## SiO2-covered Si3N4, added As atom (bonded to 1 O at 1.80 Å and 2 N at 1.81 to 2.04 Å; 0.4 Å into the amorphous Si3N4 from the interface) at a Si dangling bond (backed by two N and one O) with As in place of the Si (charge 0; 0.4 Å into the amorphous Si3N4 from the interface) in a stack
HSE06 ΔSCF results
remark: atoms' shifts narrowly missed their lab check; one small model of the interface
As 3d core-level shift vs. AsH3 gas (solid BE from the a-Si3N4 VBM, gas BE from the vacuum level): -6.50 eV